PBEsol on r2SCAN geometries gives the recoil ejection of HfCl from the surface of Cl-substituted a-HfO₂ that started with 6.7 OH per nm², with 5.0 Cl per nm² replacing OH (outward normal recoil direction for the entire HfCl unit, held by 3 Hf-O and 2 Hf-Cl bonds to the surface, Hf 2.36 Å below the uppermost atom, 1.19 nm² slab at 0 K) (remark: not checked against measurements; a learned potential made the glass) a ΔE for removal of neutral HfCl to infinity (all atoms frozen) of 18.92 eV.
RPBE on r2SCAN geometries predicts that the recoil ejection of F from the surface of Cl-passivated Si(111) (one Cl per top-layer Si) after substitution of F for Cl at 0.9 nm⁻² (F knocked outward at 0° to the surface normal, starting 0.46 Å below the highest atom, 1 F-Si bond to the substrate, 1.15 nm² supercell at 0 K) (remark: the same calculation in r2SCAN missed its lab check on differences between elements' cohesive energies) has a rigid dissociation energy for loss of neutral F (no atoms relaxed) of 5.50 eV.
DFT-r2SCAN gives the recoil ejection of AlH from the surface of clean Al(111) + 10.9 H/nm² (outward normal recoil direction for the entire AlH unit, held by 3 Al-Al and 3 Al-H bonds to the surface, Al 1.58 Å below the uppermost atom, 0.83 nm² slab at 0 K) (remark: this method missed its lab check on differences between elements' cohesive energies) a ΔE for removal of neutral AlH to infinity (all atoms frozen) of 4.69 eV.